| Compound | Case | Theory | Remark | Result |
|---|---|---|---|---|
| BH2 on Cl-precovered Rh(211) (5.6 Cl/nm²) | 1.07 nm² cell | optB88-vdW//rev-vdW-DF2 | the same calculation in rev-vdW-DF2 missed its lab check on clean surfaces | E_f (vs. BH3(g), H2(g)) -1.56 eV; coverage-induced change in adsorption energy from the clean surface (positive if weaker) 0.77 eV |
| interstitial O near the interface of amorphous ZrO2 on amorphous Al2O3 | 4.3 Å into the amorphous ZrO2 from interface 1, bonded to 1 O + 2 Zr at charge +2, bonded to 3 Zr at charge -2, Fermi level at the VBM of amorphous ZrO2, against O2 molecules | HISS | one site in one model; includes a wider rearrangement of the stack; the defect moves or rebonds away from this site; its depth differs with its charge; not checked against measurements | E^f (q = +2) -2.62 eV |
| SiH3SiH2 on Cl-precovered Mo(321) (7.2 Cl/nm²) | 1.11 nm² cell | RPBE//rev-vdW-DF2 | the same calculation in rev-vdW-DF2 missed its lab check on clean surfaces; the layer rearranges into a higher form than its reference, and a lower one may exist; an adsorbate has partly split; an adsorbed state may be short-lived | E_f (vs. SiH4(g), H2(g)) -0.05 eV; coverage-induced change in adsorption energy from the clean surface (positive if weaker) 2.43 eV |
| cyclo[C(O)CCHCHCCCH2CH2] adsorbed on Ir(100) | - | rev-vdW-DF2 | this method missed its lab check | formation energy w.r.t. H2O(g) + CH4(g) + H2(g) 7.10 eV |
| Ti(CH2) on Si/Ti-terminated Ti5Si3(0001) | - | RPBE//rev-vdW-DF2 | the same calculation in rev-vdW-DF2 missed its lab check; the program warned about an electronic state | ΔE_f (vs. Ti(s), CH4(g), H2(g)) 0.76 eV |
| Hf(MeCp)2(NH3) adsorbed on Hf/N-terminated HfN(100) | - | optB88-vdW//rev-vdW-DF2 | the same calculation in rev-vdW-DF2 missed its lab check; some starts fell apart, so it may be short-lived | formation energy taking Hf(s), CH4(g), NH3(g) and H2(g) as the reference states 9.74 eV |
| CH3CHI adsorbed on the Ru(0001) surface with 1.9 preadsorbed Cp ligands per nm² | 1.59 nm² cell | optB88-vdW//rev-vdW-DF2 | the same calculation in rev-vdW-DF2 missed its lab check on clean surfaces; an adsorbed state may be short-lived | formation energy w.r.t. CH4(g) + HI(g) + H2(g) 2.00 eV |
| TiF2 on Al3Ti(110) with Al termination and an C precoverage of 10.7 per nm² | 1.4 nm² cell | r2SCAN+rVV10//rev-vdW-DF2 | the same calculation in rev-vdW-DF2 missed its lab check on clean surfaces; the surface itself rearranges; the layer rearranges into a lower form than its reference; an adsorbed state may be short-lived; the layer has a lower arrangement that the search missed; may include a further rebuilding of the surface | ΔE_f (vs. Ti(s), HF(g), H2(g)) -6.67 eV; coverage-induced change in adsorption energy from the clean surface (positive if weaker) -2.64 eV |
| interstitial F in amorphous In-Ga-Zn oxide (In:Ga:Zn = 5:1:3) | at a site where it rests at charge -1 as a fluoride ion, with F bonded to Ga at 2.10 Å, In at 2.33 Å, Zn at 2.35 Å, In at 2.48 Å, Fermi level at the conduction band minimum, against ½F2 | HISS | a learned potential made the glass; not checked against measurements; one site in one model | defect formation energy E^f[X^q] for q = -1 -3.69 eV |
| SiHC(CH3)(NCH3)2 adsorbed on the (010) surface of NiSi with mixed Ni/Si termination (lattice parameters b < a < c) | - | rev-vdW-DF2 | this method missed its lab check | energy of formation from CH4(g), NH3(g), SiH4(g) and H2(g) 2.34 eV |
| CH2 on Si-terminated TaSi2(10-12) with 7.9 preadsorbed CH3 per nm² | 1.53 nm² cell | optB88-vdW//rev-vdW-DF2 | the same calculation in rev-vdW-DF2 missed its lab check on clean surfaces; the surface itself rearranges; an adsorbed state may be short-lived; the layer has a lower arrangement that the search missed | E_f (vs. CH4(g), H2(g)) 0.71 eV; coverage-induced change in adsorption energy from the clean surface (positive if weaker) 0.20 eV |
| SiCH3 on Si-terminated Mo5Si3(110) | - | r2SCAN+rVV10//rev-vdW-DF2 | the same calculation in rev-vdW-DF2 missed its lab check | formation energy w.r.t. CH4(g) + SiH4(g) + H2(g) -0.45 eV |